Computed values

ferroelectric orthorhombic HfO$_2$, H–Ta complex (H$_{\mathrm{i}}$–Ta$_{\mathrm{Hf}}$), charge -1, C1 symmetry, local vibrational mode: the highest of 3, mainly a stretch of Ta-H; HSE06 at r²SCAN's lattice; harmonic frequency: 1690 1/cm
α-cristobalite SiO2(101) with 4.9 single silanols per nm², band of the antisymmetric Hf-Cl stretch of Cl bonded to Hf (mixed with the skeletal bend at Hf bonded to two Cl and three O; 2 modes per cell) at the reacting site after the step O-HfCl3* + iPrOH → O-HfCl2(OiPr)* + HCl (earlier: HfCl4 binds at O-H and loses Cl as HCl), 1.6 nm² cell; rev-vdW-DF2 (remark: such values missed their lab check in r2SCAN+rVV10; the product may have lower forms; less sure, as it couples to atoms that were held); intensity-weighted band center in the harmonic approximation: 334 1/cm
hydroxylated α-Al$_2$O$_3$(0001) with a bridging OH density of 15.3 nm⁻², gain peak (mostly the O-H stretch of hydrogen-bonded OH bonded to two Al) in the infrared difference spectrum (after less before, reacting groups only, field normal to the surface, 20 cm-1 line width) of the step O-SiMe3* + TiCl4 → O-TiCl3* + SiMe3Cl (earlier: SiMe3(NMe2) binds at O-H and loses NMe2 as HNMe2), computational cell 1.4 nm² in area; r²SCAN+rVV10 (remark: such values missed their lab check in r2SCAN+rVV10; the product may have lower forms); harmonic vibrational frequency: 3729 1/cm
zincblende GaSb (F$\bar{4}$3m, cubic), H–H complex (H$_{\mathrm{i}}$–H$_{\mathrm{i}}$), charge 0, C1 but nearly Cs symmetry, local vibrational mode: the 3rd highest of 4, mainly a rattling of the whole H2 molecule; DFT (r2SCAN); harmonic frequency: 599 1/cm; harmonic frequency calculated in the 64-atom host supercell with one k-point: 614 1/cm; harmonic vibrational frequency of the doubly deuterated defect (both H → D): 426 1/cm
zinc-blende GaAs (F-43m), As on Ga's site next to B on Ga's site, charge 0, Cs symmetry, local vibrational mode: the highest of 3; DFT (r2SCAN); harmonic frequency: 521 1/cm; harmonic frequency calculated in the 64-atom host supercell with one k-point: 546 1/cm; harmonic wavenumber ν̃ after ¹¹B → ¹⁰B isotope substitution of the defect boron atom: 545 1/cm
wurtzite GaN (P6$_3$mc, hexagonal), Mn–Li complex (Mn$_{\mathrm{Ga}}$–Li$_{\mathrm{Ga}}$), charge -1, Cs symmetry, local vibrational mode: the highest of 7, mostly of atoms other than the defect's Li; HSE06 at r²SCAN's lattice (remark: may lie within the host's longitudinal optical band); harmonic frequency: 769 1/cm
Si(100)-(2×1), with one H on each dimer atom, band of the C-C stretch of CH bonded to two C (mixed with the bend of CH bonded to two C; the 3rd highest in wavenumber of 3 such; one mode per cell) at the reacting site after the step Si-H* + CoCp2 → Si-C5H5* + CoH(C5H5), 1.2 nm² cell; r²SCAN+rVV10 (remark: the product may have lower forms); harmonic vibrational frequency: 1049 1/cm
zincblende InP, O–O complex (O$_{\mathrm{P}}$–O$_{\mathrm{P}}$), charge 0, C2v symmetry, local vibrational mode: the highest of 5, shared by the defect's O and O; HSE06 at r²SCAN's lattice; harmonic frequency calculated in the 64-atom host supercell with one k-point: 408 1/cm